We ran PBE+D3(BJ) on SbSe₄V in No. 194 and found that its total magnetic moment per atom is 0.17 Bohr magnetons per atom. We ran r²SCAN on BaCr₇O₁₂ in No. 204 and found that its total magnetic moment per atom is 1.00 Bohr magnetons per atom. We ran GGA-PBEsol on BIr₃Li₃Ti₂ in No. 160 and found that its total magnetic moment per atom is 0.02 Bohr magnetons per atom. When CHfNV in No. 123 (in the TiHfCN lattice) is calculated with GGA-PBE (remark: doubtful), the total magnetic moment per atom is 0.09 Bohr magnetons per atom. We ran WC on CoCu₂Sn in No. 99 and found that its total magnetic moment per atom is 0.19 Bohr magnetons per atom. When CoPt2RuSi4 in Pm (at 6 GPa) is calculated with GGA-PBEsol, the total magnetic moment per atom is 0.00 Bohr magnetons per atom. We ran r²SCAN on CoFe₂Ni in No. 123 and found that its total magnetic moment per atom is 2.16 Bohr magnetons per atom. We ran RPBE on As₈Ga₃V₃ in No. 174 and found that its total magnetic moment per atom is 0.07 Bohr magnetons per atom. We ran SCAN on AsCsFe₂Si in No. 107 (alternating spin-up and spin-down (110) planes) and found that its total magnetic moment per atom is 0.00 Bohr magnetons per atom. When ZnMn3Te4 in P-3m1 is calculated with GGA-PBE, the total magnetic moment per atom is 1.52 Bohr magnetons per atom. When CrNBr in Cmmm (at 6 GPa) is calculated with r²SCAN, the total magnetic moment per atom is 0.67 Bohr magnetons per atom. When BaSrRuSnO6 in I-4 is calculated with GGA-PBE, the total magnetic moment per atom is 0.20 Bohr magnetons per atom. When MnNi₆Pt in No. 123 (P = 10 GPa) is calculated with GGA-PBE, the total magnetic moment per atom is 0.82 Bohr magnetons per atom. When CoCu₂MgO₄ in No. 6 is calculated with GGA-PBEsol, the total magnetic moment per atom is 0.00 Bohr magnetons per atom. When GaMnNi₂ in No. 225 (+1.5% [111] uniaxial strain) is calculated with GGA-PBE, the total magnetic moment per atom is 1.02 Bohr magnetons per atom. Experimentally, unstrained GaMnNi2 (Fm-3m) has a saturation moment per atom of 1.05 μB. When Al₃CoCu₃ in No. 160 (under biaxial strain of +1.2% in the (0001) plane) is calculated with DFT-LDA, the total magnetic moment per atom is 0.06 Bohr magnetons per atom.